C15 Zn<sub>2</sub>Hf / PBEsol / N(E) within ~0.2 eV of E<sub>F</sub>: 1.120 states/eV per atom
gray tin (Sn), (001) biaxial strain, ε<sub>∥</sub> = +1.5%, ε<sub>⊥</sub> = 0 / r2SCAN / average nearest-neighbor distance ⟨d<sub>NN</sub>⟩: 2.872 Å / shortest bond length from Sn to its first coordination sphere: 2.872 Å / maximum first-shell Sn–neighbour separation r<sub>max</sub>: 2.872 Å
orthorhombic Ir<sub>2</sub>Ca<sub>2</sub>O<sub>5</sub> [No. 55], same cell size and shape as Ca<sub>2</sub>Co<sub>2</sub>O<sub>5</sub> / r2SCAN / average nearest-neighbor distance ⟨d<sub>NN</sub>⟩: 2.016 Å / ⟨d⟩ from the Ir site to its 5 NNs: 2.003 Å
trigonal Mo<sub>2</sub>W<sub>2</sub>S<sub>7</sub>Se [No. 156] / r2SCAN+D3(BJ) / a: 3.185 Å / c lattice constant: 24.89 Å / calculated density: 6.555 g/cm3 / average nearest-neighbor distance ⟨d<sub>NN</sub>⟩: 2.414 Å / shortest bond length from S to its first coordination sphere: 2.401 Å / maximum first-shell S–neighbour separation r<sub>max</sub>: 2.409 Å
tetragonal perovskite TiPbO<sub>3</sub> / SCAN (remark: doubtful: it relaxed to a cell whose proportions differ from the given one's by over 8%) / theoretical band-gap energy: 2.17 eV
trigonal Al<sub>3</sub>Ga<sub>2</sub>InN<sub>6</sub> [No. 156] / PBE / lowest q = 0 optical phonon frequency ν<sub>opt</sub> (minus sign if imaginary): 67.92 1/cm
rhombohedral Co<sub>3</sub>IrSi<sub>4</sub> [No. 146], (0001) in-plane biaxial strain of -2% / PBE / average volume per atom: 11.4 A^3/atom
monoclinic NiPd<sub>2</sub>CoGe<sub>4</sub> [No. 6], (001) in-plane biaxial strain of -1% / PBEsol / average volume per atom: 14.2 A^3/atom